Within HSE06-D3//r2SCAN+rVV10, ClF3 adsorbed on Si(111), with one Cl on each top Si atom (coverage 0.87 per nm², reacted: split into Cl (on Si), 2 × F (on Si) and SiFCl2 (with Cl2Si from the surface, unbound), 3 Cl-F bonds opened) (remark: not checked against measurements; other products may be lower) is found to have a reactive adsorption energy from the gas (negative if exothermic) of -8.82 eV.